Computed values

DFT-r2SCAN predicts that Au on the Ag site (Au_Ag) (next to 8 Ag, 2 In and 2 Sb) in Ag6InSb in #123 (1 out of 24) has a density of states within about 0.4 eV of the Fermi level of 0.259 states/eV per atom. DFT-r2SCAN gives Na on the Sr site (Na_Sr) in ordered Ba0.5Sr0.125Ca0.375 in #123 (1 out of 4) a density of states within about 0.4 eV of the Fermi level of 1.500 states/eV per atom. vdW-DF-cx gives Bi on the Ti site (Bi_Ti) in AlB2-type TiB2 (1 out of 8) a density of states within about 0.4 eV of the Fermi level of 0.229 states/eV per atom. optB86b-vdW gives Fe3PtNi4 in I4/mmm a density of states within about 0.4 eV of the Fermi level of 0.897 states/eV per atom, a spin polarisation near the Fermi level of -57.97 % and a largest spin moment on one atom of 2.801 μB. vdW-DF2 predicts that a neutral La vacancy (V_La) in BaLaTe2 in #194 (supercell size: 32 atoms) has a density of states within about 0.4 eV of the Fermi level of 0.534 states/eV per atom. mBEEF gives TiV3In2C2 in #156 a density of states within about 0.4 eV of the Fermi level of 0.603 states/eV per atom. SG4 gives Zn on the vanadium site (Zn_V) in A15 V3Co (1 out of 24) a density of states within about 0.4 eV of the Fermi level of 1.005 states/eV per atom. DFT-r2SCAN predicts that Te on the P site (Te_P) in SrAuP in #47 (25% Te doping) has a density of states within about 0.4 eV of the Fermi level of 0.297 states/eV per atom. DFT-PBEsol predicts that Hf on the Ca site (Hf_Ca) in Ca2Pt7GaSi3 in #119 (1 out of 4) has a density of states within about 0.4 eV of the Fermi level of 0.327 states/eV per atom. DFT-r2SCAN gives a neutral Pd-on-Sn antisite defect (Pd_Sn) in Pd4Sn in #43 (supercell size: 30 atoms) a density of states within about 0.4 eV of the Fermi level of 0.718 states/eV per atom. DFT-PBEsol predicts that Mg5AgZn2 in #140 has a density of states within about 0.4 eV of the Fermi level of 0.310 states/eV per atom, a shear modulus (Hill average) of 26.42 GPa, a Young's modulus (Hill average) of 67.54 GPa, an elastic constant C11 of 92.72 GPa, an elastic constant C12 of 27.83 GPa and an elastic constant C13 of 39.42 GPa. DFT-HSE06 predicts that Hf2FeIr2CuGa2 in #115 has a density of states within about 0.4 eV of the Fermi level of 0.289 states/eV per atom, a spin polarisation near the Fermi level of 15.92 % and a largest spin moment on one atom of 1.132 μB. MVS predicts that Pb on the In site (Pb_In) in D019 Ni3In (1 out of 6) has a density of states within about 0.4 eV of the Fermi level of 1.228 states/eV per atom, a spin polarisation near the Fermi level of -1.16 % and a largest spin moment on one atom of 0.023 μB. DFT-r2SCAN gives a neutral Mn-on-Co antisite defect (Mn_Co) (site 1 of 3) in MnCo5Ga6 in #71 (supercell size: 24 atoms) a density of states within about 0.4 eV of the Fermi level of 0.472 states/eV per atom, a spin polarisation near the Fermi level of -8.85 %, a net spin moment of the cell of 15.93 μB and a largest spin moment on one atom of 3.287 μB. DFT-r2SCAN predicts that Cs2NbCl4I2 in #139 has a density of states within about 0.4 eV of the Fermi level of 0.787 states/eV per atom. DFT-r2SCAN gives a neutral Ca vacancy (V_Ca) (4-fold site) in BaCa2Au2 in #36 (supercell size: 30 atoms) a density of states within about 0.4 eV of the Fermi level of 0.705 states/eV per atom. rVV10 predicts that HfZrTaTe6 in #8 has a density of states within about 0.4 eV of the Fermi level of 0.495 states/eV per atom. r2SCAN+D3(BJ) predicts that Bi on the Se site (Bi_Se) (next to 3 Pd) in a sheet of PdSnSe3 (1 out of 12) (remark: doubtful: the average over energy may be far from the value at the Fermi level itself, and can even change the other way) has a density of states within about 0.4 eV of the Fermi level of 0.312 states/eV per atom. DFT-PBEsol gives a neutral Zn-on-Ag antisite defect (Zn_Ag) in Mg2Sc2Au2AgZn in #115 (supercell size: 32 atoms) a density of states within about 0.4 eV of the Fermi level of 0.510 states/eV per atom. GAM predicts that the neutral H interstitial (H_i) in K2Mo3As3 in #187 (supercell size: 32 atoms) has a density of states within about 0.4 eV of the Fermi level of 0.454 states/eV per atom. DFT-PBEsol gives a neutral Ag-on-Sn antisite defect (Ag_Sn) (site 1 of 2) in AgSn4Sb5 in #139 (supercell size: 50 atoms) a density of states within about 0.4 eV of the Fermi level of 0.510 states/eV per atom. DFT-r2SCAN predicts that Bi on the Te site (Bi_Te) in PtSeTe in #164 (25% Bi doping) has a density of states within about 0.4 eV of the Fermi level of 0.324 states/eV per atom. DFT-r2SCAN predicts that Ga substituting for Zn (site 2 of 2) in TaPt4Zn3 in P4/mmm (16.7% Ga) has a density of states within about 0.4 eV of the Fermi level of 0.332 states/eV per atom. MS1 gives a neutral Ca-on-Au antisite defect (Ca_Au) (next to 12 Au) in CaAu7 in #225 (supercell size: 32 atoms) a density of states within about 0.4 eV of the Fermi level of 0.332 states/eV per atom.